First-principles data

With r²SCAN+rVV10, we obtain for the reaction Si-N + H2S → Si-SH + H-N of one molecule with one Si-N bond in amorphous SiOCN with 11 at.% H (Si40O40N18C10H14 model) (at one 1.74 Å bond picked as typical, with the attacked Si bonded to 2 O and 2 N, and the leaving N to 3 Si at angles of 107° and 124° to the bond, before the molecule comes) (remark: the glass is a bond-switching model) a Bader atomic charge Q of the attacked silicon centre of 3.18 e and a QTAIM charge of the leaving N atom of -2.32 e.